{"formula": "Co3InS2Sn", "sg": "R-3m", "case": "Al substituting for Sn, 1/4 substitution", "xc": "DFT (PBE)", "energy of substitution [eV]": -0.1}
{"formula": "Ca2Nb2O7", "sg": "Fd-3m", "case": "Ta substituting for Nb, 1/8 substitution", "xc": "PET-OMat-S (machine-learned potential)", "energy of substitution [eV]": -1.3}
{"formula": "As2SiZn", "sg": "R3m", "case": "Sb substituting for Zn, 1/7 substitution", "xc": "DFT (PBE)", "energy of substitution [eV]": 1.8}
{"formula": "CdMnSe2", "sg": "Cm", "case": "P substituting for Se (next to 3 Cd and 1 Mn), 1/16 substitution", "xc": "PET-OMat-S (machine-learned potential)", "energy of substitution [eV]": 1.4}